compound  symmetry  system  functional  net spin on all the Ge atoms [electrons]  net spin on all the La atoms [electrons]  net spin on all the N atoms [electrons]  net spin on all the O atoms [electrons]
hexagonal La2O3  P-3m1  Ge on La's site next to N on O's site, charge +3, spin 1/2, on the O site with 4 La at a mean 2.39 Å, about C1 symmetry  PBEsol on HSE06 geometries  0.00  0.02  0.57  0.40